RuTi3 (Fm-3m), at 7.5 GPa
functional: AM05
near-Fermi-level density of states (DOS, window half-width ≈ 0.2 eV): 1.672 states/eV per atom
⟨vF⟩: 3.282 10⁵ m/s
maximum atom-resolved spin moment: 0.000 Bohr magnetons

InPd5La4 (P4/mmm)
functional: r2SCAN+SOC
near-Fermi-level density of states (DOS, window half-width ≈ 0.2 eV): 0.693 states/eV per atom

NbTi2SiGe5 (C2)
functional: r2SCAN meta-GGA
near-Fermi-level density of states (DOS, window half-width ≈ 0.2 eV): 0.315 states/eV per atom

PtCoMnMg (F-43m)
functional: rMS-RPBEl
near-Fermi-level density of states (DOS, window half-width ≈ 0.2 eV): 0.840 states/eV per atom
⟨vF⟩: 2.586 10⁵ m/s
spin polarization near the Fermi level: -42.75 %
maximum atom-resolved spin moment: 3.617 Bohr magnetons

ordered Pd4Te0.5S0.5 (P-4), +4.5% shear strain between [110] and [001]
functional: r2SCAN+SOC
near-Fermi-level density of states (DOS, window half-width ≈ 0.2 eV): 0.461 states/eV per atom

L21 SnCuNi2, at 4 GPa
functional: optB88-vdW
near-Fermi-level density of states (DOS, window half-width ≈ 0.2 eV): 0.529 states/eV per atom
⟨vF⟩: 6.381 10⁵ m/s

RhZr3 (Pm-3n), on the lattice of Nb3Rh
functional: r2SCAN meta-GGA
near-Fermi-level density of states (DOS, window half-width ≈ 0.2 eV): 0.987 states/eV per atom
shear modulus (VRH average): 28.52 GPa
isotropic Young's modulus in the Voigt–Reuss–Hill (VRH) scheme: 82.14 GPa
single-crystal elastic constant C11: 322.4 GPa
single-crystal elastic constant C12: 179.7 GPa
single-crystal elastic constant C44: 13.72 GPa

Co2PdSi4 (R-3m)
functional: mBEEF
near-Fermi-level density of states (DOS, window half-width ≈ 0.2 eV): 0.448 states/eV per atom

BaPdZn3 (Pm-3m), at 2 GPa
functional: HSE06 hybrid DFT
near-Fermi-level density of states (DOS, window half-width ≈ 0.2 eV): 0.332 states/eV per atom

FeB4 (Pnnm), -3% biaxial strain in the (001) plane
functional: r2SCAN+rVV10
near-Fermi-level density of states (DOS, window half-width ≈ 0.2 eV): 0.306 states/eV per atom

Co3NbTi2 (Amm2)
functional: DFT (PBEsol)
near-Fermi-level density of states (DOS, window half-width ≈ 0.2 eV): 1.326 states/eV per atom
spin polarization near the Fermi level: -27.89 %
maximum atom-resolved spin moment: 1.096 Bohr magnetons

PtSnNbSe6 (R3), on the lattice of NbSnPtS6
functional: BEEF-vdW
near-Fermi-level density of states (DOS, window half-width ≈ 0.2 eV): 0.480 states/eV per atom

Ta5C4N (R-3m)
functional: WC
near-Fermi-level density of states (DOS, window half-width ≈ 0.2 eV): 0.309 states/eV per atom

Cu6AgCo (P2/m)
functional: HSE12s
near-Fermi-level density of states (DOS, window half-width ≈ 0.2 eV): 0.236 states/eV per atom
spin polarization near the Fermi level: -11.89 %
maximum atom-resolved spin moment: 2.044 Bohr magnetons

Sn3NiEu (I4mm), +0.8% biaxial strain in the (001) plane
functional: DFT (PBEsol)
near-Fermi-level density of states (DOS, window half-width ≈ 0.2 eV): 0.630 states/eV per atom
spin polarization near the Fermi level: 44.23 %
maximum atom-resolved spin moment: 6.567 Bohr magnetons
E_strain: 1.012 meV atom⁻¹
average of the two in-plane principal stresses (tension taken as positive): 0.894 GPa

Al4CoCu5 (P4/mmm)
functional: r2SCAN meta-GGA
remark: doubtful: it relaxed to a cell whose proportions differ from the given one's by over 8%
near-Fermi-level density of states (DOS, window half-width ≈ 0.2 eV): 0.279 states/eV per atom
spin polarization near the Fermi level: -12.42 %
maximum atom-resolved spin moment: 1.769 Bohr magnetons